We ran DFT (LDA) on a (101̄0) slab of InAuZr in P6̄2m (t_film = 6.2 Å) (remark: doubtful: it includes the strain energy of another functional's geometry) and found that its surface energy is 1.90 J/m2.
When Fe_Mn (site 1 of 2) in Mn₃Ge in I4/mmm (1 out of 24) is calculated with DFT (r2SCAN) (remark: doubtful), the substitution energy is 0.74 eV.